Simulation summary

r²SCAN run on FeRh2Pt (I-4m2), (100) surface, 7.6 Å film finished: density of states within about 0.2 eV of the Fermi level = 1.069 states/eV per atom, spin polarisation near the Fermi level = -5.79 %, largest spin moment on one atom = 3.418 μB
HSE run on PtNi₅ (No. 164), (101̄0) slab, 8.9-Å-thick slab finished: density of states within about 0.2 eV of the Fermi level = 0.245 states/eV per atom, spin polarisation near the Fermi level = 3.53 %, largest spin moment on one atom = 1.203 μB
r2SCAN+rVV10+SOC run on eta-AuSn4 (Ccce) finished: density of states within about 0.2 eV of the Fermi level = 0.413 states/eV per atom
r2SCAN+SOC run on Hf2Nb2CN2 (Imm2) finished: density of states within about 0.2 eV of the Fermi level = 0.354 states/eV per atom
r²SCAN run on YNi₄P₂ (No. 136), (0 0 1) slab, 8.9-Å-thick slab finished: density of states within about 0.2 eV of the Fermi level = 0.765 states/eV per atom
MS-B86bl run on AuCuIn (No. 107), (1 0 0) slab, 8.5-Å-thick slab (remark: doubtful) finished: density of states within about 0.2 eV of the Fermi level = 0.375 states/eV per atom
LDA run on Ti₆In₂N (No. 164), (101̄0) slab, 20.4-Å-thick slab finished: density of states within about 0.2 eV of the Fermi level = 1.379 states/eV per atom
HSE run on ZrTa₂WC₄ (No. 119), (1 0 0) slab, 4.5-Å-thick slab (remark: doubtful) finished: density of states within about 0.2 eV of the Fermi level = 0.229 states/eV per atom
BEEF-vdW run on Ca₂ScPd₃ (No. 123), (1 0 1) slab, 9.6-Å-thick slab finished: density of states within about 0.2 eV of the Fermi level = 0.614 states/eV per atom
r2SCAN-L run on Ag₃Cu (No. 129) finished: density of states within about 0.2 eV of the Fermi level = 0.281 states/eV per atom
GGA-PBEsol run on Co₂PtNi₄ (No. 44), (0 1 0) slab, 7.0-Å-thick slab finished: density of states within about 0.2 eV of the Fermi level = 1.400 states/eV per atom, spin polarisation near the Fermi level = -74.23 %, largest spin moment on one atom = 1.953 μB
TASK run on Mn4Al3, (001) film, about 10 Å thick ({100} on the underlying cubic axes), with Cd for the outermost Al finished: density of states within about 0.2 eV of the Fermi level = 0.362 states/eV per atom, spin polarisation near the Fermi level = -3.53 %, largest spin moment on one atom = 3.475 μB
HSE run on PtCu (No. 141), (0 0 1) slab, 15.2-Å-thick slab finished: density of states within about 0.2 eV of the Fermi level = 0.616 states/eV per atom
r2SCAN+rVV10 run on Ti₄In₂C (No. 141), (0 0 1) slab, 12.7-Å-thick slab finished: density of states within about 0.2 eV of the Fermi level = 0.952 states/eV per atom
MS-PBEl run on L12 titanium trialuminide (No. 221), (1 1 1) slab, 6.8-Å-thick slab finished: density of states within about 0.2 eV of the Fermi level = 0.506 states/eV per atom
r²SCAN run on La₂Y₄Sn₃O₂ (No. 139), (1 0 1) slab, 4.6-Å-thick slab finished: density of states within about 0.2 eV of the Fermi level = 0.777 states/eV per atom
GGA-PBEsol run on ordered Ga₀.₅Al₀.₅As (No. 44), (1 0 0) slab, 3.7-Å-thick slab (remark: doubtful) finished: density of states within about 0.2 eV of the Fermi level = 0.353 states/eV per atom
GGA-PBEsol run on Co₇Ga₃ (No. 12), (0 1 0) slab, 6.0-Å-thick slab finished: density of states within about 0.2 eV of the Fermi level = 1.163 states/eV per atom, spin polarisation near the Fermi level = -64.06 %, largest spin moment on one atom = 1.843 μB
HSE run on CaPdBi, (100) film, about 11 Å thick (on the ordered crystal's own axes) finished: density of states within about 0.2 eV of the Fermi level = 0.350 states/eV per atom
GGA-PBEsol run on Ta₂NbP₃ (No. 155) finished: density of states within about 0.2 eV of the Fermi level = 0.160 states/eV per atom, shear modulus (Hill average) = 130.1 GPa, Young's modulus (Hill average) = 323.5 GPa, elastic constant C11 = 300.9 GPa, elastic constant C12 = 121.8 GPa, elastic constant C13 = 165.9 GPa
r²SCAN run on Ba₅AgZn₄ (No. 123) finished: density of states within about 0.2 eV of the Fermi level = 0.860 states/eV per atom
LDA run on Ta₅Mo₂, (001)-oriented film, thickness ≈ 14 Å, indexed as {310} in the underlying cubic cell, Hf substituted for the outermost Ta finished: density of states within about 0.2 eV of the Fermi level = 1.031 states/eV per atom
rev-vdW-DF2 run on tetragonal caesium superoxide, (0 0 1) slab, 17.9-Å-thick slab finished: density of states within about 0.2 eV of the Fermi level = 2.352 states/eV per atom
HSE run on NbRh3 (Pm-3m), (111) surface, 4.4 Å film finished: density of states within about 0.2 eV of the Fermi level = 0.698 states/eV per atom
optB86b-vdW run on PtGaGe (No. 216), (1 1 0) slab, 8.4-Å-thick slab (remark: doubtful) finished: density of states within about 0.2 eV of the Fermi level = 0.495 states/eV per atom
r²SCAN run on TiCu₂ (No. 191), (101̄0) slab, 14.5-Å-thick slab finished: density of states within about 0.2 eV of the Fermi level = 0.752 states/eV per atom
r2SCAN+SOC run on V₅Ru₆Zn (No. 65), (0 1 0) slab, 18.9-Å-thick slab finished: density of states within about 0.2 eV of the Fermi level = 0.871 states/eV per atom
GGA-PBEsol run on Co₂GaGe (No. 225), (1 1 0) slab, 8.1-Å-thick slab finished: density of states within about 0.2 eV of the Fermi level = 0.614 states/eV per atom, largest spin moment on one atom = 0.000 μB
GGA-PBEsol run on WMoAl2 (P4mm), (110) surface, 4.6 Å film finished: density of states within about 0.2 eV of the Fermi level = 0.387 states/eV per atom
r2SCAN+D3(BJ) run on Pt₄Si (No. 129), (1 0 0) slab, 7.9-Å-thick slab (remark: doubtful) finished: density of states within about 0.2 eV of the Fermi level = 0.656 states/eV per atom
WC run on Zr₂MoAu (No. 123) finished: density of states within about 0.2 eV of the Fermi level = 0.812 states/eV per atom, mean Fermi velocity = 3.904 10⁵ m/s
LDA run on VNi (No. 129) finished: density of states within about 0.2 eV of the Fermi level = 0.913 states/eV per atom, mean Fermi velocity = 2.721 10⁵ m/s